Computed values

compound & symmetry & case & theory & result \\
\hline
PdCs$_2$I$_2$F$_4$(100) surface & C2/m & 8.8 Å thin film & GGA-PBE & surface energy 0.11 J/m2 \\
Hf2AsO2Cl & P21 & - & GGA-PBE & lattice constant a 5.660 Å; lattice constant b 5.748 Å; lattice constant c 5.983 Å; density 8.532 g/cm³; mean distance to the nearest neighbour 2.244 Å; β of the conventional cell 93.04 ° \\